Simulation summary

the gas-phase reaction InCl2(OH) → InCl2 + OH
functional: ωB97M(2)//PBE0-D3(BJ)
remark: not checked against measurements
bond dissociation enthalpy at 298 K: 348.8 kJ mol⁻¹

Ti in P63/mmc, Si migration by the vacancy mechanism, on Ti's site, paired with a vacancy of Ti
functional: optB86b-vdW on r2SCAN geometries
remark: not checked against measurements
barrier to migration parallel to the (001) plane: 1.06 eV
Em (3D), upper bound: 1.35 eV
energy of the highest solute–vacancy exchange transition state above the lowest-energy solute–vacancy pair: 1.06 eV
Eb(solute–vacancy), with Eb > 0 for attraction: 0.07 eV

monoclinic HfO2 in P21/c, interstitial Hf, net spin 0 μB at charge +4 and 1 μB at charge +3
functional: DD-r2SCAN
remark: an unsure charge correction; the host also self-traps holes; such values missed their lab check
full width at half maximum of the emission band at 0 K for hole capture at charge +3: 0.50 eV

clean W(110) surface after uptake of 4.7 F atoms/nm², in-plane supercell area: 0.85 nm2
functional: r2SCAN+rVV10
mean net atomic charge (Bader) before modification, surface W that gains 1 added F neighbours: -0.07 e
mean Bader charge of surface W bonded to 1 added F, after modification: 0.22 e
initial mean bond distance to back-bonded W neighbors, intact bonds, for surface W that takes up 1 added F: 2.717 angstrom
mean d(W–W) of intact back bonds, post-modification, surface W with 1 added F: 2.727 angstrom

aqueous cleavage of the Ge-Ge bond of GeH3-GeH3 (a cluster model of germanium) by HF, direct reaction in 1 M etchant without forming an adduct, 3 extra explicit solvent waters
functional: r2SCAN-D4/SMD//B3LYP-D4
remark: this method missed its lab check
relative Gibbs energy of the pre-reactive complex (25 °C, separated reactants as zero): 26.8 kJ mol⁻¹
ΔG(separated reactants → TS, 25 °C) for concerted Ge–F formation, Ge–Ge cleavage and 4 H transfers: 149.5 kJ mol⁻¹

the first intermediate in the aqueous cleavage of the Si-N bond of Si(OSiH3)2(NH2)-NHSiH3 (a cluster model of silicon oxynitride) by water, 3 further explicit waters, in pure water, associative path; at this point: adduct
functional: ωB97M-V/SMD//B3LYP-D4
Wiberg bond order (WBO) of the silicon–nitrogen bond to the leaving group: 0.72
IAO partial charge of the central Si: 1.80 e
q_IAO(leaving N): -1.17 e

gas-phase reaction SnMe3(OEt) → SnHMe3 + MeCHO
functional: transition-state theory on PBE0-D3(BJ)
remark: not checked against measurements
log10 of the HPL rate constant k∞ in s⁻¹ at 200 °C: -8.7
log10 of the HPL rate constant k∞ in s⁻¹ at 300 °C: -4.8
log10 of the HPL rate constant k∞ in s⁻¹ at 400 °C: -2.1

C in Fd-3m, slip by 1/6[11-2] on (111), in the glide set, under 3% tensile strain along the plane's normal, counting the work against that constant stress
functional: DFT-r2SCAN
modulus of the Burgers vector for this slip: 1.453 angstrom

(Li, Ga) co-doped layered hexagonal ZnO with 4.17% Li and 4.17% Ga on the cation sites, layers held flat, zero stress, one Zn₄₄Li₂Ga₂O₄₈ special quasirandom structure (SQS)
functional: DFT-PBEsol
remark: not checked against measurements
E − Ewz: 109.5 meV per formula unit

4H-SiC in P63mc, C on Si's site next to interstitial O, 4H polytype, charge 0, on the Si site with 4 C at 1.88 to 1.89 Å and the C site with 4 Si at 1.88 to 1.90 Å, atom: O with 1 C at 1.42 Å and 2 Si at 1.61 to 1.96 Å, part of the defect
functional: r2SCAN ΔSCF
remark: such values missed their lab check
O 1s XPS chemical shift vs. O on the C site (q = +2): -2.07 eV
initial-state component of the O 1s XPS chemical shift, referenced to oxygen substituting for carbon in the +2 charge state: -2.90 eV
final-state contribution to the O 1s core-level shift relative to O on the C site in charge state +2: 0.83 eV

P replacing Al at the Σ11(113)[1-10] symmetric tilt GB of L1_2-Al₃Sc, 1.11 nm² per solute atom
functional: DFT-r2SCAN
remark: not checked against measurements
Δ(2γ_int) per solute atom in the Rice-Wang model, solute at its most stable site on either fracture surface (negative = embrittling): -0.99 eV
solute-induced change in work of separation, with the solute at its most stable site on either fracture surface: -0.14 J/m2
ΔE_seg,surf vs substitutional site in bulk Al₃Sc, most stable site on either fracture surface, negative if bound: -1.68 eV

gas-phase reaction SiH3(NiPr2) + HF → SiH3F + HNiPr2
functional: transition-state theory on ωB97M(2)//PBE0-D3(BJ)
remark: not checked against measurements; the barrier from the reactants' complex may be much higher
log10 of the rate per molecule in s⁻¹ at a co-reactant partial pressure of 100 Pa and 200 °C: 0.5
log10 of the rate per molecule in s⁻¹ at a co-reactant partial pressure of 100 Pa and 300 °C: 0.8
log10 of the rate per molecule in s⁻¹ at a co-reactant partial pressure of 100 Pa and 400 °C: 0.9